Calculated properties

crystal  space group  system  theory  remark  result
clean amorphous HfO₂ after addition of HBr at 10.0 nm⁻²  -  recoil ejection of H3O from the surface, 1.19 nm² cell at 0 K, H₃O (no covalent bonds to the surface, O 1.36 Å under the highest atom) kicked as a whole along the outward normal  HSE06 on r²SCAN geometries  not checked against measurements; it's an ion on the surface but leaves neutral, so this includes moving an electron; a learned potential made the glass  frozen-atom removal energy (to take neutral H3O far away with every atom frozen) 5.77 eV
BN  P6₃/mmc, hexagonal  layered hexagonal polymorph, sheared along [21̄1̄0] on (0001) planes, other stresses relaxed  optB88-vdW  not checked against measurements  engineering shear strain at the peak stress 11.5 %
3C-SiC (F-43m) with Zn on 1.56% of the C sites (7.6×10²⁰ cm⁻³)  -  periodic array of neutral dopants, at the undoped r2SCAN lattice, no spin-orbit coupling  TASK on r²SCAN geometries  not checked against measurements  calculated mean energy of the majority-spin Zn p level in the gap (above the valence band edge) 1.35 eV; calculated bottom of the majority-spin Zn p level in the gap (above the valence band edge) 1.01 eV; calculated top of the majority-spin Zn p level in the gap (above the valence band edge) 1.63 eV; filling of the majority-spin Zn p level in the gap 100 %; share on Zn of the majority-spin Zn p level in the gap 29 %
4H-SiC  P63mc  S on C's site next to a vacancy of Si, 4H polytype, charge 0, spin 1, on the hexagonal site of C and the hexagonal site of Si, about Cs symmetry, nucleus: Si with 4 C at 1.83 to 1.90 Å, 1.83 Å from the atom with the most spin, mean of 2 alike  r²SCAN on HSE06 geometries  -  net spin on the atom (in its Voronoi cell) -0.001 electrons
PtAl  P213  free-standing 0.73 nm thick (100) film, 6 atomic layers, both faces Al/Pt-terminated and cut 0.92 Å above the next Al/Pt layer, with 4.2 Cl atoms/nm² adsorbed in an ordered layer on the top face  RPBE on rescaled r²SCAN geometries  this method missed its lab check on elements' work functions  work function (mean of the top and bottom faces) 5.02 eV
a-GaZnO (Ga:Zn = 5:1)  -  Ga atom (bonded to 4 O at 1.81 to 1.87 Å), pristine, quenched model 4  HSE06 on r²SCAN geometries  such values missed their lab check; a learned potential made the glass  quadrupole coupling C_Q of ⁷¹Ga 13.7 MHz
bare (0001)-oriented Ru  -  band of the skeletal bend at C bonded to O and Ru (mixed with the skeletal bend at Ru bonded to C and 9 Ru; 2 modes per cell) at the reacting site before the step W(CO)5* → W(CO)4* + CO* (earlier: W(CO)6 dissociates at its bond to CO), cell covering 1.0 square nanometres  GGA-PBEsol  not checked against measurements  infrared intensity (per cell, field normal to the surface) 0.2 km/mol
the aqueous cleavage of the Si-N bond of Si(OH)3-NHSiH3 (a cluster model of silicon nitride) by water  -  no further explicit waters, etchant at 1 mol/L, direct path with no adduct  PBE0-D3(BJ)/SMD//B3LYP-D4  this method missed its lab check  Gibbs energy of the reactant complex relative to the separated reactants (25 °C) 6.5 kJ/mol; Gibbs energy of the transition state relative to the separated reactants (Si-O forms and Si-N breaks, 25 °C) 128.6 kJ/mol; Gibbs energy of the product complex relative to the separated reactants (25 °C) -22.4 kJ/mol
IrSi  Pnma, orthorhombic  free-standing (101) slab, 1.66 nm thick,, [101̄] transport at 300 K, 24 atomic layers, two Ir-terminated surfaces with an as-cut outer Ir–Si interlayer distance of 0.21 Å  PBEsol + non-self-consistent spin-orbit coupling on rescaled r²SCAN geometries  not checked against measurements; functionals differ widely on its moments  ballistic conductance per width (Fermi level shifted by -0.2 eV) 6.36 G₀/nm; ballistic conductance per width (Fermi level shifted by -0.1 eV) 5.63 G₀/nm; ballistic conductance per width (Fermi level shifted by +0.1 eV) 5.41 G₀/nm; ballistic conductance per width (Fermi level shifted by +0.2 eV) 5.30 G₀/nm
a-InGaO (In:Ga = 1:5)  -  O atom (bonded to 3 Ga; 3.26 Å from the defect) at an O vacancy (charge +2; the missing O was bonded to 3 Ga; nearest metals Ga at 1.8 Å, Ga at 2.0 Å, Ga at 2.3 Å, Ga at 2.5 Å and Ga at 3.2 Å)  r²SCAN  not checked against measurements; a learned potential made the glass; includes a lasting rearrangement of the glass; without the cell's charged background, about 0.2 eV higher per unit of positive charge; with the core hole its sign may differ  initial-state O 1s binding-energy shift (relative to its element's mean in the defect-free film) 0.52 eV; initial-state O 1s binding-energy shift (relative to the same atom without the defect) 0.11 eV
a-Ga₂O₃  -  Ga atom (bonded to 5 O; 3.62 Å from the defect) at an O vacancy with one H 3.0 Å away (charge -1; as H on metal; the missing O was bonded to 3 Ga; the metals nearest to the vacant site are Ga at 1.0 Å, Ga at 1.8 Å, Ga at 2.5 Å, Ga at 3.0 Å and Ga at 3.2 Å)  LAK on r²SCAN geometries  such values missed their lab check; a learned potential made the glass; metals trap two of the electrons; includes a lasting rearrangement of the glass; the sign means little, as η is near 1  quadrupole coupling C_Q of ⁷¹Ga 12.6 MHz
cyclo[CH(SiCl₃)CHCHCHCH](ads) → cyclo[CH(SiCl₂)CHCHCHCH](ads) + Cl(ads) on Si-terminated HfSi(210) (axis convention b < c < a)  -  -  rev-vdW-DF2  -  Cl-Si distance in the transition state (breaking bond) 2.15 Å; magnitude of the transition state's imaginary frequency (rigid slab) 95 cm-1; net Bader charge on the adsorbate in the transition state -0.86 e; zero-point correction to the forward barrier -0.05 eV
CHCCHCHCHC(a) → CCHCHCHC(a) + CH(a) on the platinum (111) surface  -  -  harmonic transition-state theory on rev-vdW-DF2  this method missed its lab check on barriers  log10 of the forward rate constant in s⁻¹ (200 °C) 1.9; log10 of the forward rate constant in s⁻¹ (300 °C) 3.9; log10 of the forward rate constant in s⁻¹ (400 °C) 5.3; log10 of the backward rate constant in s⁻¹ (300 °C, per site at unit coverages) -1.3
vacancy-compensated Y-doped Pca2₁ ZrO₂, Y on 12.5% of cation sites and vacancies on 3.12% of O sites  -  0% biaxial strain relative to the polar phase's (001) plane, lowest-energy orientation for this phase, one Zr₂₈Y₄O₆₂ SQS cell  GGA-PBEsol  not checked against measurements; a more distorted form of the stress-free polar phase is lower  energy relative to the polar Pca21 film 0.0 meV per formula unit
amorphous In-Zn oxide (In:Zn = 1:3)  -  metal with a share of the trapped electrons at an O vacancy holding one H (charge -1; with two electrons trapped on metals)  LAK ΔSCF on r²SCAN geometries  not checked against measurements; a learned potential made the glass; without the cell's charged background, about 0.2 eV higher per unit of positive charge; most sites may ionize in a larger cell; some sites aren't minima in HSE06; some sites include a lasting rearrangement of the glass; most sites are probably less stable than at charge +1  core-level Zn 2p binding-energy shift (relative to its element's mean in the defect-free film, mean over 25 sites where that is Zn) 0.07 eV; core-level Zn 2p binding-energy shift (relative to its element's mean in the defect-free film, lowest of 25 sites where that is Zn) -0.37 eV; core-level Zn 2p binding-energy shift (relative to its element's mean in the defect-free film, highest of 25 sites where that is Zn) 0.48 eV; core-level Zn 2p binding-energy shift (relative to its element's mean in the defect-free film, mean over the 7 sites where it's bonded to 2 O) 0.27 eV; core-level Zn 2p binding-energy shift (relative to its element's mean in the defect-free film, mean over the 3 sites where it's bonded to 2 O and 1 H) 0.21 eV; core-level Zn 2p binding-energy shift (relative to its element's mean in the defect-free film, mean over the 14 sites where it's bonded to 3 O) -0.05 eV
Si  -  As(Si)-Nᵢ associate, total magnetization (μB): 0 for q = +2, 1 for q = +1  r²SCAN  one charge is never the lowest (negative U); the pair isn't bound at some charges; other motions may carry the capture; one charge would lose its carrier to a band; such barriers missed their lab check, and real ones can be far lower  Marcus capture barrier (electron capture at charge +2) 1.13 eV
bare RuO₂(110) surface  -  ordered monolayer of the amine C18H39N (R-NH2 → RNH2*, R = octadecyl), 5.1 × 10¹⁴ molecules/cm², 2 per cell  rev-vdW-DF2  r2SCAN+rVV10's magnetism here may be an artefact; without spin, though the layer may be magnetic  number of gauche bonds in the tails 0 per cell; mean number of bonds to the surface 1 per molecule; mean bond length from the molecule's N to the surface's Ru 2.27 Å
V_O + N near the interface of a-Al₂O₃ on a-InGaZnO₄  -  within non-crystalline Al₂O₃, 1.2 Å from interface no. 1  HSE  one site in one model; the passivant doesn't stay bonded at the defect; includes a wider rearrangement of the stack; an unsure charge correction; this method missed its lab check  transition level above valence band of amorphous InGaZnO4 (+5/+3) 1.26 eV
Ga_Al near the Al₂O₃/GaN(0001) interface  -  interface 2, GaN (0001̄) (N face)/amorphous Al₂O₃, d = 4.9 Å into the Al₂O₃, site bonded to 5 O atoms  HISS  one site in one model; a metastable level in HSE06; includes a wider rearrangement of the stack; not converged with the cell's size; the same calculation in HSE06 missed its lab check  transition level above valence band of GaN (-1/-2) 3.82 eV
gas-phase dissociative electron attachment e⁻ + ZrF3(NMe2) → ZrF3⁻ + NMe2  -  -  CCSD(T)//ωB97X-D3(BJ)  not checked against measurements  thermochemical threshold energy at 0 K 2.84 eV
reaction Zr(CH2)(CH3)Cp2* → Zr(CH3)Cp2* + CH2* on Al-terminated D023-ZrAl3(110)  -  -  optB88-vdW//rev-vdW-DF2  the same calculation in rev-vdW-DF2 missed its lab check; the barrier may be too low, as DFT didn't follow the whole path  activation barrier from the adsorbed reactant 1.16 eV
a-In–Ga–Zn–O with cation ratio In:Ga:Zn = 4:2:3  -  O atom (bonded to 1 In and 2 Zn; to 2 In and 2 Zn without the defect; 3.04 Å from the defect) at an O vacancy holding one H (charge -1; as H on metal; the missing O was bonded to 3 In and 1 Zn; nearest metals In at 2.0 Å, In at 2.0 Å, Zn at 2.3 Å, In at 2.7 Å and Zn at 3.2 Å)  LAK on r²SCAN geometries  such values missed their lab check; a learned potential made the glass; it may ionize in a larger cell; metals trap two of the electrons, and in HSE06 such forms are almost never as stable as charge +1  quadrupole coupling C_Q of ¹⁷O 2.97 MHz
Mo(CH2CHCH2)3 adsorbed on Mo(110) precovered with 9.1 O per nm²  -  1.75 nm² cell  rev-vdW-DF2  this method missed its lab check on clean surfaces  formation energy (against Mo(s), CH4(g) and H2(g)) 7.24 eV; change in adsorption energy from the clean surface (positive if weaker) 1.71 eV
a-In–Ga–Zn–O with cation ratio In:Ga:Zn = 5:1:6  -  O atom (bonded to 4 In; 3.09 Å from the defect) at an O vacancy holding one H (charge +1; as H on metal; the missing O was bonded to 3 In; nearest metals In at 2.1 Å, In at 2.3 Å, In at 2.5 Å, Zn at 3.4 Å and In at 3.5 Å)  r²SCAN  not checked against measurements; a learned potential made the glass; without the cell's charged background, about 0.2 eV higher per unit of positive charge; with the core hole its sign may differ  initial-state O 1s binding-energy shift (relative to its element's mean in the defect-free film) -0.04 eV; initial-state O 1s binding-energy shift (relative to the same atom without the defect) 0.09 eV
a-SiO₂ with 4.1 surface OH sites per nm²  -  band of the antisymmetric deformation of CH3 bonded to N (2 modes per cell) at the reacting site after the step O-H* + (O)2Hf(NEtMe)2* → (O)3Hf(NEtMe)* + HNEtMe (earlier: Hf(NEtMe)4 binds at O-H and loses NEtMe as HNEtMe, then the grafted group loses NEtMe as HNEtMe to another O-H), cell covering 1.5 square nanometres  r²SCAN+rVV10  not checked against measurements; one small patch, and a learned potential made the glass; the product may have lower forms  infrared intensity (per cell, field normal to the surface) 2.2 km/mol
the aqueous conversion of [Cu(C2H4NO2)(H2O)] (T-shaped, singlet, ligand bound by 1 O on N and 1 carbonyl O, protonated at amide N) to [Cu(C2H4NO2)(H2O)] (linear, singlet, ligand bound by 1 amide N, protonated at O on N)  -  ligand, in any protonation state: acetohydroxamate  ωB97M-V/SMD//B3LYP-D4 with 12 explicit outer waters and a learned potential's vibrations  not checked against measurements; unsure by about 10 kJ/mol  standard Gibbs energy change at 25 °C 14.0 kJ/mol
AlN  -  Ga(Al)-V(Al) associate, charge -2, spin 1/2, about Cs symmetry, nucleus: Ga with 4 N at 1.91 to 1.95 Å, part of the defect, 1.92 Å from the atom with the most spin  HSE  the isotropic part lacks core polarization  principal ⁶⁹Ga hyperfine value (smallest in size) -85.6 MHz; principal ⁶⁹Ga hyperfine value (middle in size) -93.8 MHz; principal ⁶⁹Ga hyperfine value (largest in size) -96.9 MHz
a-InZnO (In:Zn = 1:2)  -  Zn atom (bonded to 4 O; 3.04 Å from the defect) at an O vacancy holding two H (charge 0; as two H on metals; the missing O was bonded to 1 In and 3 Zn; nearest metals Zn at 1.8 Å, In at 1.8 Å, Zn at 2.2 Å, Zn at 2.7 Å and In at 3.2 Å)  r²SCAN  not checked against measurements; a learned potential made the glass; with the core hole its sign may differ  initial-state Zn 1s binding-energy shift (relative to its element's mean in the defect-free film) 0.09 eV; initial-state Zn 1s binding-energy shift (relative to the same atom without the defect) -0.15 eV
bare GaAs(110) surface  -  F atom (in F5W; bonded to W; F-W 1.87 Å) of the adsorbed product of the step WF6 → WF5* + F*, 0.74 nm⁻² coverage  PBEsol ΔSCF on r²SCAN+rVV10 geometries  not checked against measurements; the product may have lower forms; less sure, as electrons probably drifted into a level that the hole pulls down  core-level F 1s binding-energy shift (relative to F bonded to W in gaseous WF6) -3.97 eV
surface step SiCl₃OC(CH₃)(CHC(CH₃)(O))* → acac* + SiCl₃* on the Ni/Si-terminated NiSi(010) surface (axes b < a < c)  -  acac: acetylacetonate  harmonic transition-state theory on rev-vdW-DF2  this method missed its lab check on barriers; a lower, chelated state may have been missed; the path may rise further; only an estimate, as no saddle converged  log10 of the forward rate constant in s⁻¹ (200 °C) 8.3; log10 of the forward rate constant in s⁻¹ (300 °C) 9.1; log10 of the forward rate constant in s⁻¹ (400 °C) 9.6
In₃AlAs₄  P4̄3m, cubic  Ptᵢ, chemically ordered alloy  DD-RSH-CAM  a lower state may be missing; spin-orbit coupling matters here, and is left out; less sure for a partly filled d or f shell; this method missed its lab check  transition level above valence band (+1/0) 0.29 eV; transition level below conduction band (+1/0) 0.86 eV
*COOH → *CO₂ + *H on the Al/Ru-terminated RuAl(110) facet  -  -  rev-vdW-DF2  -  O-H distance in the transition state (breaking bond) 1.42 Å; magnitude of the transition state's imaginary frequency (rigid slab) 1429 cm-1; net Bader charge on the adsorbate in the transition state -0.59 e; zero-point correction to the forward barrier -0.21 eV